Computed values

monoclinic Tl2C2O4 (P21/c); r2SCAN+rVV10; thallium phonon band centre: 53 1/cm; carbon phonon band centre: 945 1/cm; oxygen phonon band centre: 468 1/cm
triclinic FeMo2O8(O2) (P-1); r2SCAN+rVV10; ⟨ωph⟩: 386 1/cm; Debye temperature from the mean phonon frequency: 740 K; max. phononic bandgap width: 541 1/cm; zero-point vibrational energy: 71.7 meV atom⁻¹; specific heat cv at 298 K: 0.595 J/(g K)
monoclinic Zr6C3N2 (C2/m); DFT (r2SCAN); zirconium phonon band centre: 209 1/cm; carbon phonon band centre: 549 1/cm; nitrogen phonon band centre: 454 1/cm
Y2Mn2O7 (Fd-3m); r2SCAN+U; yttrium phonon band centre: 179 1/cm; manganese phonon band centre: 330 1/cm; oxygen phonon band centre: 455 1/cm
rhombohedral Zn2FeCr3O8 (R-3m); r2SCAN+U; zinc phonon band centre: 189 1/cm; iron phonon band centre: 252 1/cm; chromium phonon band centre: 321 1/cm; oxygen phonon band centre: 482 1/cm
monoclinic Ba(N3)2 (P21/m); DFT (r2SCAN); barium phonon band centre: 91 1/cm; nitrogen phonon band centre: 626 1/cm
cubic NaCaIrH6 (F-43m); DFT (r2SCAN); sodium phonon band centre: 173 1/cm; calcium phonon band centre: 183 1/cm; iridium phonon band centre: 123 1/cm; hydrogen phonon band centre: 1149 1/cm
tetragonal CaN2 (I4/mmm); DFT (r2SCAN); calcium phonon band centre: 190 1/cm; nitrogen phonon band centre: 459 1/cm
SrMg3(CO3)4 (R32); DFT (r2SCAN); strontium phonon band centre: 142 1/cm; magnesium phonon band centre: 311 1/cm; carbon phonon band centre: 1027 1/cm; oxygen phonon band centre: 528 1/cm
NASICON-type NaTi2(PO4)3; DFT (r2SCAN); sodium phonon band centre: 161 1/cm; titanium phonon band centre: 327 1/cm; phosphorus phonon band centre: 644 1/cm; oxygen phonon band centre: 504 1/cm
CuAl2Si2O7F2 (Pnma); DFT (r2SCAN); copper phonon band centre: 219 1/cm; aluminum phonon band centre: 444 1/cm; silicon phonon band centre: 594 1/cm; oxygen phonon band centre: 547 1/cm; fluorine phonon band centre: 369 1/cm
tetragonal BiAl2Se4 (P4/nnc); r2SCAN+rVV10; bismuth phonon band centre: 74 1/cm; aluminum phonon band centre: 310 1/cm; selenium phonon band centre: 143 1/cm
orthorhombic ZrGeSe3S (Cmc21); r2SCAN+rVV10; zirconium phonon band centre: 189 1/cm; germanium phonon band centre: 176 1/cm; selenium phonon band centre: 150 1/cm; sulfur phonon band centre: 246 1/cm
orthorhombic CsRb3Se2 (Pmc21); r2SCAN+rVV10; cesium phonon band centre: 52 1/cm; rubidium phonon band centre: 71 1/cm; selenium phonon band centre: 90 1/cm
orthorhombic Ba5Ir2O10 (C2221); DFT (r2SCAN); barium phonon band centre: 96 1/cm; iridium phonon band centre: 179 1/cm; oxygen phonon band centre: 360 1/cm
triclinic CsHIF7 (P-1); DFT (r2SCAN); cesium phonon band centre: 55 1/cm; hydrogen phonon band centre: 1510 1/cm; iodine phonon band centre: 207 1/cm; fluorine phonon band centre: 268 1/cm
α-Co2P2O7 (P21/c); r2SCAN+U; cobalt phonon band centre: 196 1/cm; phosphorus phonon band centre: 645 1/cm; oxygen phonon band centre: 525 1/cm
orthorhombic BaZn2Sb2 (Pnma); r2SCAN+rVV10; barium phonon band centre: 73 1/cm; zinc phonon band centre: 128 1/cm; antimony phonon band centre: 112 1/cm
thiospinel Co2FeS4; DFT (r2SCAN); ⟨ωph⟩: 264 1/cm; Debye temperature from the mean phonon frequency: 506 K; max. phononic bandgap width: 0 1/cm; zero-point vibrational energy: 49.1 meV atom⁻¹; specific heat cv at 298 K: 0.501 J/(g K)
orthorhombic PbLa3VO8 (Cmcm); DFT (r2SCAN); lead phonon band centre: 91 1/cm; lanthanum phonon band centre: 137 1/cm; vanadium phonon band centre: 410 1/cm; oxygen phonon band centre: 375 1/cm
tetragonal Ba2Zn2SbAsF2 (P4mm); DFT (r2SCAN); ⟨ωph⟩: 139 1/cm; Debye temperature from the mean phonon frequency: 267 K; max. phononic bandgap width: 0 1/cm; zero-point vibrational energy: 25.9 meV atom⁻¹; specific heat cv at 298 K: 0.298 J/(g K)
L12 CoPt3; DFT (r2SCAN); cobalt phonon band centre: 173 1/cm; platinum phonon band centre: 124 1/cm
monoclinic Ba4TeSeS2 (P2/m); r2SCAN+rVV10; barium phonon band centre: 86 1/cm; tellurium phonon band centre: 94 1/cm; selenium phonon band centre: 104 1/cm; sulfur phonon band centre: 167 1/cm
monoclinic Si2SeS3 (Cm); r2SCAN+rVV10; silicon phonon band centre: 387 1/cm; selenium phonon band centre: 143 1/cm; sulfur phonon band centre: 257 1/cm
monoclinic Ba3In2As4 (C2/m); r2SCAN+rVV10; barium phonon band centre: 80 1/cm; indium phonon band centre: 111 1/cm; arsenic phonon band centre: 131 1/cm
CsCN7 (P212121); DFT (r2SCAN); cesium phonon band centre: 53 1/cm; carbon phonon band centre: 934 1/cm; nitrogen phonon band centre: 675 1/cm
orthorhombic ZrGeTe4 (Cmc21); r2SCAN+rVV10; zirconium phonon band centre: 169 1/cm; germanium phonon band centre: 160 1/cm; tellurium phonon band centre: 105 1/cm
cubic CoP3 (Im-3); DFT (r2SCAN); ⟨ωph⟩: 336 1/cm; Debye temperature from the mean phonon frequency: 644 K; max. phononic bandgap width: 0 1/cm; zero-point vibrational energy: 62.4 meV atom⁻¹; specific heat cv at 298 K: 0.525 J/(g K)
hexagonal AgAuIn2O4 (P-6m2); DFT (r2SCAN); silver phonon band centre: 105 1/cm; gold phonon band centre: 92 1/cm; indium phonon band centre: 173 1/cm; oxygen phonon band centre: 440 1/cm
rhombohedral BiNi2InO6 (R3); r2SCAN+U; bismuth phonon band centre: 155 1/cm; nickel phonon band centre: 226 1/cm; indium phonon band centre: 168 1/cm; oxygen phonon band centre: 428 1/cm
cubic Cs2AgPbF6 (Fm-3m); DFT (r2SCAN); ⟨ωph⟩: 136 1/cm; Debye temperature from the mean phonon frequency: 262 K; max. phononic bandgap width: 0 1/cm; zero-point vibrational energy: 25.4 meV atom⁻¹; specific heat cv at 298 K: 0.342 J/(g K)
orthorhombic Y2FeC4 (Ibam); DFT (r2SCAN); yttrium phonon band centre: 168 1/cm; iron phonon band centre: 281 1/cm; carbon phonon band centre: 608 1/cm